{"compound": "PbSi53", "space_group": "F-43m", "method": "r2SCANh", "enthalpy of formation [eV/atom]": 0.03}
{"compound": "cubic SnCa₆O₈", "space_group": "Fm-3m", "method": "r2SCAN, Reuss's bound at 300 K", "r2SCAN Reuss-averaged bulk modulus at 300 K [GPa]": 103.2}
{"compound": "tetragonal SnVRh₂", "space_group": "I4/mmm", "method": "r2SCAN meta-GGA", "largest site-resolved magnetic moment [μ_B]": 1.81, "magnetisation μ_0M [T]": 0.00, "unsigned degree of spin polarisation at E_F [%]": 0.00, "energetic preference for ferromagnetism over the lowest-lying alternative ordering [meV per magnetic atom]": -8}
{"compound": "PrMnGe", "space_group": "P4/nmm", "system": "(103) surface", "method": "r2SCAN meta-GGA", "surface energy γ [J/m^2]": 1.31}
{"compound": "monoclinic Ti₄C₃", "space_group": "C2/m", "method": "r2SCAN meta-GGA", "modulus of elasticity in shear [GPa]": 134, "modulus of elasticity in tension [GPa]": 329}
{"compound": "Zr3IrN", "space_group": "Cmcm", "system": "neutral N vacancy, N-rich", "method": "r2SCAN meta-GGA", "defect formation energy [eV]": 4.29}
{"compound": "cubic AlLaO₃", "space_group": "Pm-3m", "system": "(110) surface plane", "method": "r2SCAN meta-GGA", "remark": "about 1.5 eV less on a face of like energy; the crystal distorts in a learned potential", "electron affinity (semilocal DFT) [eV]": 2.67, "ionisation potential from a semi-local functional [eV]": 6.71}
{"compound": "orthorhombic PtCuAsS₂", "space_group": "Cmc2₁", "system": "(010) surface plane", "method": "the study of adsorption in HSE06 (starting from r2SCAN's structures)", "S adsorption energy (HSE06) [eV]": 0.89}
{"compound": "rhombohedral TlGe₃SbTe₅", "space_group": "R3m", "method": "the study of doping limits (r2SCAN+rVV10, against HSE06's band edges)", "n-type doping limit below the CBM [eV]": 0.589, "p-type doping limit above the VBM [eV]": -0.17}
{"compound": "Ti4ON4", "space_group": "I4/m", "system": "(100) surface", "method": "r2SCAN+rVV10", "surface energy γ [J/m^2]": 1.70}
{"compound": "tetragonal CdSb₂O₆", "space_group": "P4₂/mnm", "system": "(100) surface plane", "method": "r2SCAN meta-GGA", "surface energy γ [J/m^2]": 1.06}
{"compound": "BaCe2O4", "space_group": "Pnma", "method": "r2SCAN+rVV10", "enthalpy of formation [eV/atom]": -3.47}
{"compound": "orthorhombic ZrCuKS₃", "space_group": "Cmcm", "method": "r2SCAN+rVV10", "crystallographic density D_x [g/cm^3]": 3.80, "energy relative to competing phases [meV/atom]": -72, "E_coh per atom [eV/atom]": 4.88}
{"compound": "orthorhombic Cu₃Y₂", "space_group": "Cmcm", "method": "r2SCAN meta-GGA", "spin polarization P of the electric current (P < 0 for minority spin) [%]": 0.00, "lowest plasma frequency ω_p along any direction [eV]": 2.89, "max. eigenvalue of the ω_p tensor [eV]": 4.70, "product of bulk resistivity and electron mean free path [10⁻¹⁶ Ω m²]": 15.6, "resistivity–mean free path product along the most favorable axis [10⁻¹⁶ Ω m²]": 10.4, "resistivity times electron mean free path along the axis where the product is largest [10⁻¹⁶ Ω m²]": 27.4}
{"compound": "monoclinic GaTe", "system": "Agᵢ center", "method": "r2SCAN+rVV10, against HSE06's band edges", "donor energy level below the bottom of the conduction band [eV]": 0.46, "energy of the defect's acceptor level (E_VBM = 0) [eV]": 1.22, "deepest defect level measured from the nearest band edge [eV]": 0.46}
{"compound": "hexagonal CaSi₄O₉", "space_group": "P-6c2", "method": "r2SCAN meta-GGA", "enthalpy of formation [eV/atom]": -3.03}
{"compound": "Gd4C2I5", "space_group": "Immm", "system": "(013) surface", "method": "r2SCAN meta-GGA", "surface energy γ [J/m^2]": 0.17}
{"compound": "orthorhombic WTaCsO₆", "space_group": "Imma", "system": "(211) surface plane", "method": "r2SCAN meta-GGA", "surface energy γ [J/m^2]": 1.02}
{"compound": "orthorhombic ReY₂C₂", "space_group": "Pnma", "method": "r2SCAN meta-GGA", "modulus of elasticity in shear [GPa]": 77, "modulus of elasticity in tension [GPa]": 193}
{"compound": "orthorhombic AgCu₄Sr", "space_group": "Cmmm", "method": "r2SCAN meta-GGA", "modulus of elasticity in shear [GPa]": 33, "modulus of elasticity in tension [GPa]": 88}
{"compound": "YZn3P3", "space_group": "P63/mmc", "method": "r2SCAN meta-GGA", "crystallographic density D_x [g/cm^3]": 4.64, "energy relative to competing phases [meV/atom]": -17, "E_coh per atom [eV/atom]": 3.42}
{"compound": "hexagonal GaInS₃", "space_group": "P6₁", "method": "r2SCAN+rVV10, without spin-orbit coupling, over all directions", "effective mass of electrons [mₑ]": 0.25}
{"compound": "LaSiTe3", "space_group": "R-3", "method": "r2SCAN+rVV10", "mean atomic volume [Å³/atom]": 36.1}
{"compound": "Zn5Te4S", "space_group": "Imm2", "method": "HSE06 hybrid DFT", "magnetic moment per atom [μB/atom]": 0.00}